DFT results

According to r²SCAN, SrMg2Cu2Sn2 (R-3m) has an atomic volume of 22.4 Å3/atom.
At the r2SCAN+U shifted to the HSE06 gap level, Co3O2F4 (P-1, no. 2) shows a computed excess of the optical onset over the energy gap of 0.03 eV, an optical absorption edge at 10 μm⁻¹ (direct transitions only) of 2.68 eV and a η_max of an ideal 0.5 μm thick solar cell (direct transitions only) of 20.7 %.